DFT results

At the r2SCAN+D4+SOC level, the potassium thallium sulfide KTlS$_3$ (Cmc2$_1$) (under +2.25% shear between [001] and [010]) shows a calculated band gap E$_g$ of 0.94 eV.
At the DFT-PBEsol level, the Sc-Mo compound Sc$_3$Mo (Immm) shows an E$_f$ of 0.16 eV per atom.
At the DFT-HSE06 level, CuAu-type NbIr shows an electronic density of states near the Fermi level (within about 0.4 eV) of 0.641 states/eV per atom.
At the DFT-HSE06 level, Ga2Li2SeSTe2 (#1) shows a calculated band gap E$_g$ of 2.87 eV.
According to PBE0, ordered Sr$_{0.5}$Ca$_{0.5}$Se$_2$ (C2) (remark: doubtful: it includes the strain energy of another functional's geometry) has a SrSe$_2$–CaSe$_2$ mixing energy (C2/c endmembers as reference) of 2.361 meV per atom.
According to DFT-r2SCAN, GaAl$_3$As$_2$PSb (Pm) has a conduction-band effective mass of 0.11 mₑ.
According to DFT (LDA), the Ta-Cu compound Ta$_2$Cu (P2$_1$/m) has a volume of 15.0 Å3/atom.
At the r2SCAN+D3(BJ)-ATM level, the lithium calcium chloride LiCaCl$_3$ (R3c) (remark: doubtful) shows a conduction-band effective mass of 1.66 mₑ.